First-principles data

ordered CsCaAs0.25P0.25Sb0.5 in Aem2, #39; PET-OMat-S+D3(BJ) (machine-learned potential); energy of formation: -0.84 eV per atom